With PBEsol, we obtain for beta-silver gallate (+5.4% shear strain between [001] and [010]) a reflectance at 589 nm of 15.77 %, a refractive index at 589 nm of 2.230, an extinction coefficient at 589 nm of 0.396, a refractive index at 193 nm of 1.919 and an extinction coefficient at 193 nm of 0.734.
Calculations on CMgTi3 (Pm-3m) with MS-PBEl yield a reflectance at 589 nm of 55.44 %, a refractive index at 589 nm of 2.850, an extinction coefficient at 589 nm of 3.280, a refractive index at 193 nm of 1.403 and an extinction coefficient at 193 nm of 2.262.
Calculations on CdCuZn2O4 (P2/m) with r2SCAN yield a reflectance at 589 nm of 11.36 %, a refractive index at 589 nm of 1.807, an extinction coefficient at 589 nm of 0.524, a refractive index at 193 nm of 1.906 and an extinction coefficient at 193 nm of 0.820.
Calculations on CoSiTa (P4/nmm) with r2SCAN yield a reflectance at 589 nm of 47.34 %, a refractive index at 589 nm of 3.699, an extinction coefficient at 589 nm of 2.453, a refractive index at 193 nm of 1.277 and an extinction coefficient at 193 nm of 2.663.
With r2SCAN, we obtain for D022 NbPd3 (I4/mmm) (-1.2% biaxial strain in the (001) plane) a reflectance at 589 nm of 54.45 %, a refractive index at 589 nm of 4.737, an extinction coefficient at 589 nm of 2.948, a refractive index at 193 nm of 0.937 and an extinction coefficient at 193 nm of 2.295.
Calculations on PbSSnTe (I-4m2) with r²SCAN+rVV10 yield a reflectance at 589 nm of 59.55 %, a refractive index at 589 nm of 4.960, an extinction coefficient at 589 nm of 3.677, a refractive index at 193 nm of 1.130 and an extinction coefficient at 193 nm of 1.506.
With HSE06, we obtain for Ga4P3Sb (I-42m) (remark: doubtful: the k-mesh, or the interpolation on it, may be too coarse) a reflectance at 589 nm of 30.02 %, a refractive index at 589 nm of 3.423 and an extinction coefficient at 589 nm of 0.052.
With r²SCAN0, we obtain for O4Rb3Re (Imm2) (+2.4% uniaxial strain along [001]) a reflectance at 589 nm of 7.953 %, a refractive index at 589 nm of 1.786, an extinction coefficient at 589 nm of 0.000, a refractive index at 193 nm of 2.070 and an extinction coefficient at 193 nm of 0.288.
With WC, we obtain for C2Ge2TaTi3 (Pmm2) (+1.6% uniaxial strain along [001]) a reflectance at 589 nm of 47.30 %, a refractive index at 589 nm of 3.744, an extinction coefficient at 589 nm of 2.432, a refractive index at 193 nm of 1.394 and an extinction coefficient at 193 nm of 2.447.
Calculations on CdGa2HfO6 (P-6m2) with mBEEF (remark: doubtful: the cell isn't fully relaxed) yield a reflectance at 589 nm of 10.34 %, a refractive index at 589 nm of 1.937, an extinction coefficient at 589 nm of 0.123, a refractive index at 193 nm of 2.041 and an extinction coefficient at 193 nm of 0.797.
Calculations on Lu3Sb4Sc (Pm-3m) (+3% uniaxial strain along [111], other dimensions held) with rMS-RPBEl yield a reflectance at 589 nm of 44.97 %, a refractive index at 589 nm of 3.732, a refractive index at 193 nm of 1.560 and an extinction coefficient at 193 nm of 2.124.
With PBEsol, we obtain for Ge2PbSi5 (Pmm2) (at 8 GPa) a reflectance at 589 nm of 45.82 %, a refractive index at 193 nm of 0.820 and an extinction coefficient at 193 nm of 2.717.